First-principles data

With TASK, we obtain for V_O + 2 H near the m-HfO2(001)/a-SiO2 interface (within monoclinic HfO2, 5.9 Å away from interface no. 1) (remark: one site in one model; the passivant doesn't stay bonded at the defect; its depth differs with its charge; the same calculation in HSE06 missed its lab check) a trap energy above the monoclinic HfO2 valence band, +4/+2 transition of 1.06 eV.